Calculated properties

## (100) intermetallic RhNi$_{3}$ surface (space group I4/mmm, no. 139), film thickness 7.1 Å
HSE06 results
remark: doubtful: it includes the strain energy of another functional's geometry
surface energy: 1.67 J/m^2

## LaRhPdSi$_{2}$ (lanthanum rhodium palladium silicide) (space group I$\bar{4}$m2, no. 119), (100) slab, film thickness 4.1 Å
HSE06 results
computed E$_{gap}$: 0.00 eV

## (001) ZnSi$_{2}$O$_{5}$ surface (space group Cmcm, no. 63), film thickness 9.7 Å
mTASK results
computed minimum direct band gap: 5.597 eV

## InGa$_{2}$AlO$_{6}$ (indium gallium aluminum oxide) (space group C2/c, no. 15)
r²SCAN results
electron band mass: 0.28 m0

## Pd$_{3}$Te$_{2}$ (palladium telluride) (space group Cmcm, no. 63)
PET-OMAD-S (machine-learned potential) results
average volume per atom: 19.4 Å^3/atom

## (10$\bar{1}$0) intermetallic HfZr$_{2}$Co$_{3}$ surface (space group P$\bar{3}$m1, no. 164), film thickness 3.8 Å
r²SCAN results
computed E$_{gap}$: 0.00 eV

## (100) ordered In$_{0.5}$Al$_{0.5}$S surface (space group I4/mcm, no. 140), film thickness 11.7 Å
HSE06 results
ionization potential (IP): 5.43 eV

## ordered Na$_{0.75}$Li$_{0.25}$O (space group Amm2, no. 38)
HSE06 results
alloy formation enthalpy from the P42/mnm parent compounds LiO and NaO: 24.56 meV atom⁻¹

## (110) intermetallic Hf$_{2}$Au$_{3}$Cu surface (space group P4mm, no. 99), film thickness 4.9 Å
r²SCAN results
work function Φ: 4.45 eV

## MgRuCoSi (magnesium ruthenium cobalt silicide) (space group F$\bar{4}$3m, no. 216), Co$_{\mathrm{Ru}}$ (q = 0), 32 atoms/cell
SOGGA results
DOS within ~0.4 eV of E$_{F}$: 0.637 states/eV per atom

## NaZn$_{2}$AlSeS$_{3}$ (space group Cm, no. 8)
PBEsol results
K$_{0}$: 58 GPa

## (010) intermetallic Rh$_{6}$NiAl$_{5}$ surface (space group Cmmm, no. 65), film thickness 12.6 Å
PBEsol+DMFT results
max. long-lived d moment (PM state): 0.576 μB
maximum equal-time d-shell moment: 1.137 μB
quasiparticle mass enhancement 1/Z: 1.553

## LaRhSb$_{2}$ (lanthanum rhodium antimonide) (space group P4/nmm, no. 129), (100) slab, film thickness 13.1 Å
r²SCAN results
nearest-neighbor distance averaged over all atoms: 2.820 Å
slab thickness between the outermost nuclei: 11.53 Å
minimum nearest-neighbour distance: 2.542 Å

## intermetallic Al$_{2}$Cu (space group P2$_{1}$/m, no. 11)
HSE06 results
computed E$_{gap}$: 0.00 eV
observed: Al2Cu (Al2Cu type, I4/mcm): band gap 0 eV (a metal, no gap)

## Y6In2N (space group Fm-3m), (111) surface, 22.1 Å film
HSE06 results
DOS within ~0.2 eV of E$_{F}$: 0.728 states/eV per atom

## Rb2Li2STe (space group P4mm)
PET-OMat-S (machine-learned potential) results
Voigt–Reuss–Hill shear modulus: 12.51 GPa
Young's modulus (Voigt–Reuss–Hill average): 31.19 GPa
C11: 38.69 GPa
C12: 11.99 GPa
C13: 13.32 GPa
C33: 30.76 GPa

## Au2GeSb (space group Pmmn), (001) surface, 14.8 Å film
HSE06 results
computed E$_{gap}$: 0.00 eV

## intermetallic YScPd$_{2}$ (space group P4/mmm, no. 123)
MS-PBEl results
DOS within ~0.2 eV of E$_{F}$: 0.608 states/eV per atom
⟨v$_{F}$⟩: 6.126 10⁵ m/s

## Ni2AgAl3 (space group P3m1), Co substituting for Ni (6-fold site), 1 in 8
optB88-vdW results
remark: doubtful: it includes the strain energy of another functional's geometry
energy of substitution: 0.25 eV

## ordered ReS0.5Se1.5 (space group #2)
PET-MAD-S 1.6+D3(BJ) (machine-learned potential) results
remark: without LO-TO splitting
ω$_{max}$(Γ): 399 1/cm

## (100) ordered CdS$_{0.6}$Te$_{0.4}$ surface (space group Imm2, no. 44), film thickness 8.6 Å
r2SCAN+D3(BJ)-ATM results
computed E$_{gap}$: 2.01 eV
observed: CdS0.6Te0.4 (alloy): optical gap 1.54 eV (film, direct allowed transition, Tauc plot)

## CrWB$_{8}$ (chromium tungsten boride) (space group Pmmm, no. 47)
OFR2 results
average volume per atom: 8.0 Å^3/atom

## Pt$_{3}$TaTeSe$_{7}$, Te$_{\mathrm{Pt}}$ (q = 0) (next to 4 Se and 2 Te) in a sheet, 36 atoms/cell
r²SCAN results
DOS within ~0.4 eV of E$_{F}$: 0.307 states/eV per atom

## L10 CoPt (space group P4/mmm), Mn substituting for Pt, 1 in 16
r2SCAN+rVV10 results
energy of substitution: 0.00 eV

## 2H-MoSe$_{2}$, Ir$_{\mathrm{Mo}}$, 1 out of 8
r2SCAN+D3(BJ) results
lattice constant a: 3.311 Å
lattice parameter c: 12.94 Å
doped-site bond distance d$_{avg}$, averaged over the 6 nearest neighbours: 2.532 Å
ΔV$_{atom}$/V$_{atom}$: 0.384 %

## CsLi$_{3}$Ta$_{2}$Nb$_{2}$S$_{12}$ (space group C2/m, no. 12)
HSE06 results
average volume per atom: 19.7 Å^3/atom

## HfZrO (hafnium zirconium oxide) (space group P3m1, no. 156), (11$\bar{2}$0) slab, film thickness 4.8 Å
HSE06 results
work function Φ: 3.21 eV

## CaRh$_{2}$GaGe (calcium rhodium gallium germanide) (space group P4/nmm, no. 129)
PBEsol results
E$_{f}$: -0.78 eV atom⁻¹

## InAlGaP$_{2}$As (space group C2, no. 5)
r2SCANh results
average volume per atom: 22.7 Å^3/atom

## intermetallic V$_{6}$PtNi (space group Pm$\bar{3}$, no. 200), Li$_{\mathrm{Ni}}$, 1 out of 4
r²SCAN results
lattice constant a: 4.723 Å
doped-site bond distance d$_{avg}$, averaged over the 12 nearest neighbours: 2.654 Å
ΔV$_{atom}$/V$_{atom}$: 0.506 %

## (101) intermetallic Ta$_{6}$Mo surface (space group I4/mmm, no. 139), film thickness 9.6 Å
WC results
remark: doubtful: it includes the strain energy of another functional's geometry
surface energy: 3.15 J/m^2

## Rb2Cu2HfTe4 (space group C222)
PBEsol results
E$_{f}$: -0.70 eV atom⁻¹